Ge3Si3N8 (R3), -0.5% biaxial strain in the (0001) plane by PBE -> cell length a 9.398 Å, lattice constant c 5.814 Å, ρ 4.640 g/cm3, average nearest-neighbour interatomic distance 1.771 Å, shortest center-to-vertex distance in the N coordination polyhedron 1.739 Å, maximum distance from N to its first-shell neighbors 1.872 Å
tetragonal NaZnAs (P4/nmm, tetragonal), biaxial ε<sub>∥</sub> = +1.5%, (001) plane by LDA -> softest optical mode frequency at q = 0 (negative if unstable) 66.88 cm-1